DFT results

detailed balance with unit sticking on optB88-vdW//rev-vdW-DF2 predicts that cyclo[CH2CH2CH2CH2CH2CH2CH2CH2]* on Ir(100) (remark: the same calculation in rev-vdW-DF2 missed its lab check on binding energies) has a log10 of the desorption rate constant in s⁻¹ (200 °C) of 6.0, a log10 of the desorption rate constant in s⁻¹ (300 °C) of 7.8 and a log10 of the desorption rate constant in s⁻¹ (400 °C) of 9.0.
HSE predicts that a Si–C defect pair (Si_Hf–C_O) in m-HfO2 (O site, CN = 4 (Hf), d_avg = 2.20 Å, M = 0 μB (q = 0), 1 μB (q = -1)) (remark: it has rearranged away from the named sites; one charge is never the lowest (negative U); a lower electronic state was found; one vibration describes it poorly; from an extrapolated curve; such values missed their lab check) has a Huang Rhys factor (charge -1, from the geometry of charge 0) of 76.